DFT results

compound; case; theory; remark; nuclear quadrupole coupling constant (NQCC) of gallium-69 [MHz]; local spin population from Voronoi analysis [electrons]
wurtzite gallium mononitride; Tiᵢ, charge +1, spin 3/2, about C3v symmetry, nucleus: Ga with 4 N at 1.95 to 1.96 Å, 3.8 Å from the atom with the most spin, mean of 3 alike; PBEsol on HSE06 geometries; the ground state is unsure; -2.98; 0.013